First-principles data

compound	space group	system	functional	minimum F-Hf distance [Å]	minimum F-N distance [Å]	shortest distance from F to any N site of the undistorted host lattice [Å]
hafnium(III) nitride	Fm-3m	interstitial F (F_i), most favorable position, F surrounded by 4 Hf and 4 N atoms	r2SCAN	2.07	2.20	1.95